Simulation summary

We ran r²SCAN on Mg$_5$ScAl$_7$Si$_5$N$_{18}$ (space group P1) and found that its enthalpy of formation is -1.49 eV atom⁻¹.
We ran r²SCAN on Bi2ScGaO6 (space group R3) and found that its calculated E$_g$^dir is 3.66 eV.
We ran r²SCAN on barium tellurite (space group P2$_1$/m) and found that its theoretical density is 5.54 g/cm3, its formation energy ΔE$_{cp}$ relative to the most competing phases is -27 meV per atom and its cohesion energy is 4.66 eV atom⁻¹.
When L12 Pt$_3$In (space group Pm$\bar{3}$m) is calculated with r²SCAN, from the optical spectrum, the free-carrier plasma energy is 4.97 eV.
When ThBe2C2 (space group P-3m1) is calculated with HSE06+D3, the calculated electronic band gap is 0.64 eV.
We ran linear response in PBEsol on Ti$_2$CP (space group P6$_3$/mmc) and found that its λ$_{ep}$ is 0.66.
We ran r²SCAN+rVV10 on PbCl2-type stannous chloride and found that its frequency of the highest optical mode at q = 0 neglecting LO–TO splitting is 254 cm-1, its Raman shift of the strongest line from 120 to 400 cm⁻¹ is 202 cm-1, its absolute Raman efficiency of the dominant line in the 120–400 cm⁻¹ window is 634.4 10⁻⁹ per cm and steradian, its Raman efficiency summed over all non-longitudinal modes between 120 and 400 cm⁻¹ is 1589.6 10⁻⁹ per cm and steradian and its integrated intensity of the strongest Raman peak between 120 and 400 cm⁻¹ relative to the whole spectrum is 27 %.
We ran r²SCAN+rVV10 on ZrGa2 (space group Cmmm) and found that its energy width of the hyperbolic regime is 0.00 eV, its chroma C* is 2, its lightness index L* is 78, its a* value is 1, its b* value is -1 and its smallest eigenvalue of the plasma frequency tensor is 3.53 eV.
When Be(NO$_3$)$_2$ (space group I$\bar{4}$2d) is calculated with HSE, the calculated E$_g$^dir is 5.77 eV.
We ran GGA-PBEsol on PbFCl-type calcium hydride bromide and found that its band gap temperature coefficient near 300 K at fixed lattice is -0.621 meV/K, its PBEsol high-frequency dielectric constant is 4.1, its ε$_{static}$ at the PBEsol level is 8.5 and its average polar phonon energy (PBEsol) is 43 meV.
When InGe$_2$SbTe$_5$ (space group P3m1) is calculated with r²SCAN+rVV10, the enthalpy of formation is -0.14 eV atom⁻¹.
We ran r²SCAN on NiPdGe (space group P-62m) and found that its theoretical density is 9.84 g/cm3, its formation energy ΔE$_{cp}$ relative to the most competing phases is 42 meV per atom, its cohesion energy is 4.61 eV atom⁻¹ and its density of states at the Fermi level is 0.26 per eV per atom. As measured, NiPdGe (PbFCl type, P4/nmm) has a density of 9.74 g/cm³ (X-ray density, X-ray diffraction).
We ran r²SCAN on CaPb$_3$Cl$_4$F$_4$ (space group P4mm) and found that its calculated electronic band gap is 4.16 eV.
When CsTlI4 (space group I-4) (element: Cs) is calculated with PBEsol, harmonic, the PBEsol frequency of the lowest zone-center optical mode (imaginary shown as negative) is 15 cm-1, the PBEsol wavenumber of the highest mode at q = 0 with no LO-TO correction is 147 cm-1, the lowest cell-doubling zone-boundary phonon frequency from PBEsol (imaginary frequencies given as negative) is 4 cm-1, the PBEsol minimum phonon frequency ω$_{min}$ (negative if imaginary, otherwise set to 0) is 0 cm-1, the maximum phonon frequency (PBEsol) is 153 cm-1 and the average phonon frequency (PBEsol) is 56 cm-1.
We ran r²SCAN on SrMgCd2 (space group Fm-3m) and found that its calculated electronic band gap is 0.00 eV.
We ran r²SCAN on LaLuMg2 (space group Fm-3m) and found that its enthalpy of formation is -0.08 eV atom⁻¹.
When CaMgF$_4$ (space group Cmc2$_1$) is calculated with r²SCAN, the atomic volume is 12.3 Å3/atom.
When BaSnS2 (space group P21/c) is calculated with r²SCAN+rVV10, the effective hole mass m$_h$* along the direction of largest mass is 2.00 m_e, the splitting between the top two valence bands at the VBM is 0.53 eV, the smallest splitting between the lowest and next conduction bands near the conduction band minimum is 0.25 eV, the closest approach in energy of the top valence band to the next lower band around the VBM is 0.32 eV, the energy of the lowest opposite-spin conduction state above the conduction band minimum is 0.00 eV and the magnitude of the exchange splitting of the valence band edge is 0.00 eV.
We ran anisotropic Eliashberg theory in r²SCAN on L12 yttrium trialuminide and found that its Tc within anisotropic Migdal-Eliashberg theory at the r2SCAN level is 0.0 K.
We ran r²SCAN on tetragonal CsAgCl$_2$ (remark: without LO-TO splitting) and found that its highest-frequency Γ mode without LO–TO splitting is 220 cm-1.
We ran r²SCAN on TcRh$_3$ (space group P$\bar{3}$m1) and found that its atomic volume is 13.8 Å3/atom.
When Sr$_2$Sb (space group I4/mmm) is calculated with r²SCAN+rVV10, the calculated electronic band gap is 0.00 eV.
We ran r²SCAN on ZrNi$_2$Zn (space group P6$_3$/mmc) and found that its phonon-limited resistivity at room temperature along the most conductive direction (r2SCAN) is 19.65 μΩ-cm, its r2SCAN electrical resistivity anisotropy ratio (max/min) is 1.06, its electrical resistivity due to phonon scattering at 77 K, calculated with Ziman's formula and the r2SCAN functional is 3.16 μΩ-cm, its r2SCAN phonon-limited TCR at room temperature is 0.362 % per K, its electron transport lifetime τ$_{tr}$ at room temperature (Drude model, r2SCAN) is 11.9 fs and its r2SCAN plasma frequency is 4.50 eV.
We ran r²SCAN on TbFeC$_2$ (space group Amm2) and found that its shear modulus is 95.8 GPa and its modulus of elasticity in tension is 239 GPa.